Computed values

bixbyite In₂O₃ (Ia3̄), In-site Sr (Sr_In), on the 8a site with 6 O neighbours at a mean 2.18 Å / DD-RSH-CAM (remark: this charge state isn't settled) / nearest-neighbour distance d_NN of Sr (neighbour: O), charge 0 2.37 angstrom / strontium displacement from the lattice site in the 0 charge state 0.09 angstrom / nearest-neighbour distance d_NN of Sr (neighbour: O), charge -1 2.42 angstrom / strontium displacement from the lattice site in the -1 charge state 0.00 angstrom
α-quartz SiO2 (P3221), C on Si's site next to S on O's site, charge +1, C1 symmetry, local vibrational mode: the highest of 2, mainly a stretch of O-C / r2SCAN meta-GGA (remark: its lab check passed, but had no case like this) / harmonic wavenumber 1506 1/cm / harmonic vibrational wavenumber after ¹²C → ¹³C isotopic substitution of the defect's C 1468 1/cm / harmonic wavenumber after ¹⁶O → ¹⁸O isotopic substitution of one oxygen atom 1.28 Å from the defect's carbon 1489 1/cm
Mo (110), bare, MoOF4 adsorbed on a full inhibitor layer of acetylacetone (enol) (bound by Hacac → C5H7O2* + ½ H2; 3.3 per nm²), less one molecule per cell,, 1.54 nm² cell, gas at 10 Pa / transition-state theory on r2SCAN+rVV10 (remark: not checked against measurements; with estimated vibrations) / log10 of the equilibrium fractional coverage by the intact molecule at 400 °C, ignoring reactions 0.0
OH-covered a-InGaZnO₄ with 6.9 OH nm⁻², reaction O-H* + O-ZnEt* → (O)2Zn* + C2H6 (later ligand exchange; following O-H* + ZnEt2 → O-ZnEt* + C2H6; the grafted Zn is bonded to two O of the surface), 1.16 nm² cell / r2SCAN+rVV10 (remark: this method missed its lab check on barriers; a higher saddle may lie on the way; may be largely strain; one patch of a glass that a learned potential made) / forward activation energy 1.72 eV / E_a,rev (from adsorbed products) 0.91 eV
1L-PtSe₂ on polar 1L-Ga₂Se₃ (α-In₂Se₃ type), 1×1 on 1×1 cells, the polar layer strained to fit, the polar layer's dipole towards PtSe2, which lies on its fourfold side / rev-vdW-DF2 with spin-orbit coupling (remark: not checked against measurements) / valence band edge position E_V relative to E_vac above the slab (at 0.24 of the path from Γ to M) -5.063 eV / proportion of the valence-band-edge state localised in layer 1 from the bottom 100 % / proportion of the valence-band-edge state localised in layer 2 from the bottom 0.00 % / CBM with respect to the top-surface vacuum level (at 0.44 of the distance from Γ to M) -4.523 eV / projected weight of the lowest-energy conduction band state on layer 1 from the bottom 6 % / projected weight of the lowest-energy conduction band state on layer 2 from the bottom 94 %
shorted BaTiO₃ FeCAP (P4mm phase, (001) orientation) with SrO-terminated SrIrO₃(001) on both sides, 17 cation planes thick, ending in TiO2, cubic perovskite SrIrO3 strained to fit the film, abrupt single-domain model, at the interface that the polarization points away from / r2SCAN+rVV10 (remark: not checked against measurements) / areal density of contacts between titanium in the film and oxygen in the electrode 6.4 per nm² / shortest Ti(film)–O(electrode) distance 1.99 angstrom / average contact length d_avg from titanium in the film to oxygen in the electrode 1.99 angstrom / areal density of contacts between oxygen in the film and strontium in the electrode 25.4 per nm² / shortest O(film)–Sr(electrode) distance 2.68 angstrom / average contact length d_avg from oxygen in the film to strontium in the electrode 2.68 angstrom
Si, C–C defect pair (C_Si–Cᵢ), charge -1, spin 1/2, about C2v symmetry, nucleus: C with 1 C at 1.44 Å and 2 Si at 1.85 Å, part of the defect, 1.44 Å from the atom with the most spin / HSE06 hybrid DFT / ¹³C Fermi contact term a -21.3 MHz / dipolar ¹³C hyperfine coupling constant T (A∥ = a_iso + 2T) 2.12 MHz / N↑ − N↓ in the atom's Voronoi cell 0.027 electrons / N_s↑ − N_s↓ in the atom's PAW sphere -0.003 electrons / p-projected spin magnetization within the atom's PAW sphere 0.003 electrons
H interstitial in amorphous In-Ga-O (In:Ga = 1:2), mean over 3 sites with 2 In + 1 Ga around the site, Fermi level at the conduction band minimum, against ½H2 / HSE06 hybrid DFT (remark: a learned potential made the glass; not checked against measurements) / E_f (q = -1, hydride only at q = -1) 0.83 eV
amorphous In-Ga-Zn-O (In:Ga:Zn = 3:1:2), O atom (bonded to 2 In and 1 Ga; 3.31 Å from the defect) at an O vacancy holding one H (charge +1; as H on metal; the missing O was bonded to 1 In and 3 Zn; nearest metals Zn at 2.0 Å, In at 2.1 Å, Zn at 2.4 Å, Zn at 2.5 Å and Zn at 3.4 Å) / HSE06 on r2SCAN geometries (remark: such values missed their lab check; a learned potential made the glass) / ¹⁷O quadrupole coupling constant (C_Q) 5.09 MHz
gaseous RuF, name: ruthenium monofluoride / ωB97X-D3(BJ) / E_ZPE 0.034 eV / ω_e 542 1/cm
the reaction OCHNCHC(O)O* → OCHNCHCO* + O* on Cu(111) / optB88-vdW//rev-vdW-DF2 (remark: the same calculation in rev-vdW-DF2 missed its lab check) / activation energy from the adsorbed reactant 0.88 eV
Al,F-codoped monoclinic HfO₂ (P21/c) with Al on 3.12% of cation sites and F on 1.56% of anion sites, stress-free, one quasi-random Hf31AlO63F cell / HSE06 hybrid DFT (remark: not checked against measurements) / calculated band gap (counting any defect levels) 5.75 eV
one W atom adsorbed on 6% biaxially tensile-strained free-standing pristine monolayer 1H-WSe₂, at the transition state for passing through / r2SCAN+rVV10 / d_⊥ from the sheet mid-plane 1.46 angstrom / atoms-in-molecules (AIM) charge on W 0.76 e / Hirshfeld atomic spin moment, W 0.00 μB / total magnetic moment 0 μB / shortest W-W separation 2.28 angstrom / nearest-neighbour W–Se distance 2.45 angstrom
cubic Y₂O₃ (Ia3̄), O-site S (S_O) / r2SCAN meta-GGA (remark: this charge state isn't settled) / nearest-neighbour distance d_NN of S (neighbour: Y), charge -1 2.51 angstrom / sulfur displacement from the lattice site in the -1 charge state 0.39 angstrom
W (Im-3m), slip by [001] on (100) / PBEsol on r2SCAN geometries (remark: not checked against measurements) / unstable stacking energy, atoms relaxed only perpendicular to the fault plane 3848 mJ/m²
amorphous In-Ga-Zn-O (In:Ga:Zn = 2:2:1), Zn atom (bonded to 4 O; 2.55 Å from the defect) at interstitial H (charge -1; as a hydroxyl; nearest metals Zn at 2.4 Å, Zn at 2.5 Å, In at 2.8 Å, In at 2.9 Å and In at 2.9 Å) / HSE06 on r2SCAN geometries (remark: such values missed their lab check; a learned potential made the glass; metals trap two of the electrons, and in HSE06 such forms are almost never as stable as charge +1; includes a lasting rearrangement of the glass) / QCC C_Q for Zn-67 34.4 MHz